Calculations on Zr3Al (space group Pm-3m) (at 6 GPa) with DFT (PBEsol) yield a density of states within about 0.2 eV of the Fermi energy of 0.679 states/eV per atom, a mean Fermi speed of 3.688 10⁵ m/s, a ħω_p (directional average) of 4.003 eV and a product of resistivity and electron mean free path, averaged over directions of 13.97 10⁻¹⁶ Ω m². Calculations on NiAs-type SnCu with SCAN yield a density of states within about 0.2 eV of the Fermi energy of 0.294 states/eV per atom and a mean Fermi speed of 11.77 10⁵ m/s. With r2SCAN meta-GGA, we obtain for MoP (space group P-6m2) (at 6 GPa) a density of states within about 0.2 eV of the Fermi energy of 0.353 states/eV per atom, a mean Fermi speed of 6.667 10⁵ m/s, a ħω_p (directional average) of 5.649 eV, an intraband plasma energy for polarisation parallel to the basal plane of 5.321 eV, an ωp ∥ c of 6.253 eV and a product of resistivity and electron mean free path, averaged over directions of 11.27 10⁻¹⁶ Ω m². With DFT-LDA, we obtain for AuTa (space group P4/mmm) (on the lattice of AuCu) a density of states within about 0.2 eV of the Fermi energy of 0.671 states/eV per atom and a mean Fermi speed of 6.278 10⁵ m/s.